Calculated properties

A (110) slab of BiCoZr (F4̄3m) (thickness t = 4.4 Å) was studied in PET-OMat-S (machine-learned potential), where its surface energy γ equals 1.2 J/m². Within SevenNet-0+D3(BJ) (machine-learned potential), a (001) slab of orthorhombic BaI₂ (Pnma) (thickness t = 16.3 Å) is found to have a surface energy γ of 0.2 J/m². A (010) slab of ordered Zr₀.₅Ti₀.₅Si₂ (Amm2) (thickness t = 5.4 Å) was studied in PBE, where its surface energy γ equals 2.0 J/m². A (010) slab of NiMo₂B₂ (Immm) (thickness t = 9.0 Å) was studied in PBE (remark: doubtful: it includes the strain energy of another functional's geometry), where its surface energy γ equals 3.0 J/m². Within PBEsol+D3, a (110) slab of rutile-type ZnF₂ (thickness t = 10.2 Å) is found to have a surface energy γ of 0.9 J/m². A (110) slab of ordered Zr₀.₅Ti₀.₅N (P4/mmm) (thickness t = 6.6 Å) was studied in BLYP (remark: doubtful: it includes the strain energy of another functional's geometry), where its surface energy γ equals 0.9 J/m². A (110) slab of B3 AlP (thickness t = 3.9 Å) was studied in PBEsol, where its surface energy γ equals 0.8 J/m². A (100) slab of HfGeO₄ (Cmmm) (thickness t = 12.9 Å) was studied in LDA, where its surface energy γ equals 1.2 J/m². Within r²SCAN, a (112̄0) slab of NbTaC (P3m1) (thickness t = 7.8 Å) is found to have a surface energy γ of 3.4 J/m². A (010) slab of InScLa₂O₆ (P2₁/c) (thickness t = 8.8 Å) was studied in r2SCAN+rVV10 (remark: doubtful: it includes the strain energy of another functional's geometry), where its surface energy γ equals 1.4 J/m². Experiment gives Mo (bcc, Im-3m) a mean surface energy of 2.2 J/m². The (311) surface of Mo (Im-3m) (3.8 Å film) was studied in PET-OMat-S (machine-learned potential), where its surface energy γ equals 2.9 J/m². Within SevenNet-l3i5 (machine-learned potential), a (110) slab of AlCrMo (I4mm) (thickness t = 4.4 Å) is found to have a surface energy γ of 1.9 J/m². In experiments on SiO2 (phase not stated), the mean surface energy is 0.287 J/m². Within revPBE, a (001) slab of stishovite (SiO₂) (thickness t = 5.4 Å) (remark: doubtful: it includes the strain energy of another functional's geometry) is found to have a surface energy γ of 0.2 J/m². A (001) slab of SeS (P4/mmm) (thickness t = 11.0 Å) was studied in LDA, where its surface energy γ equals 0.3 J/m². The (10-10) surface of HfTiC2 (R-3m) (5.5 Å film) was studied in PBEsol, where its surface energy γ equals 4.2 J/m². The (001) surface of TiPt8 (I4/mmm) (3.9 Å film) was studied in MEAM (force field), where its surface energy γ equals 2.5 J/m². A (100) slab of tetragonal ZrOS (P4/nmm) (thickness t = 9.0 Å) was studied in r2SCAN+D3(BJ), where its surface energy γ equals 1.3 J/m². Within LDA, the (100) surface of HfO2 (P42/nmc) (7.2 Å film) (remark: doubtful: it includes the strain energy of another functional's geometry) is found to have a surface energy γ of 1.6 J/m². A (110) slab of Ga₂PtFe (P4/mmm) (thickness t = 6.3 Å) was studied in LDA (remark: doubtful: it includes the strain energy of another functional's geometry), where its surface energy γ equals 1.6 J/m². Within PBEsol, a (001) slab of ordered W₀.₅Mo₀.₅ (Imma) (thickness t = 4.4 Å) is found to have a surface energy γ of 3.2 J/m². Within PET-MAD-S 1.6 (machine-learned potential), a (100) slab of SnPb₄S₄Se (I4mm) (thickness t = 4.3 Å) is found to have a surface energy γ of 0.2 J/m². A (100) slab of CuAgAs₂S₂ (Pmn2₁) (thickness t = 7.8 Å) was studied in PBE+D3 (remark: doubtful: it includes the strain energy of another functional's geometry), where its surface energy γ equals 0.6 J/m². The (010) surface of monoclinic KO3Cl (P21/m) (5.6 Å film) was studied in SevenNet-l3i5 (machine-learned potential), where its surface energy γ equals 0.2 J/m². A (110) slab of KCsO (F4̄3m) (thickness t = 4.7 Å) was studied in MACE-MPA-0 (machine-learned potential), where its surface energy γ equals 0.1 J/m². Within EAM (force field), a (112̄0) slab of hexagonal close-packed Re (thickness t = 8.3 Å) is found to have a surface energy γ of 2.9 J/m². A (001) slab of B20 MnGe (thickness t = 7.0 Å) was studied in MACE-MPA-0 (machine-learned potential), where its surface energy γ equals 1.2 J/m². Within PBE, a (110) slab of GaLiS₂ (I4̄2d) (thickness t = 4.0 Å) is found to have a surface energy γ of 0.3 J/m². Experimentally, TiO2 (rutile, P42/mnm) has a mean surface energy of 2.2 J/m² (anhydrous surface). A (001) slab of bronze-phase TiO₂ (thickness t = 18.8 Å) was studied in PET-OMat-S (machine-learned potential), where its surface energy γ equals 0.4 J/m². A (010) slab of marcasite FeTe₂ (thickness t = 15.2 Å) was studied in LDA (remark: doubtful), where its surface energy γ equals 1.2 J/m². Within PBE, the (11-20) surface of ZnCd2Se2Te (P3m1) (6.6 Å film) is found to have a surface energy γ of 0.3 J/m². Within LDA, a (112̄0) slab of ordered In₀.₆Ga₀.₄P₀.₆As₀.₄ (R3m) (thickness t = 8.2 Å) (remark: doubtful: it includes the strain energy of another functional's geometry) is found to have a surface energy γ of 0.7 J/m². A (001) slab of scheelite-type WPbO₄ (I4₁/a) (thickness t = 11.9 Å) was studied in rev-vdW-DF2 (remark: doubtful: it includes the strain energy of another functional's geometry), where its surface energy γ equals 0.4 J/m².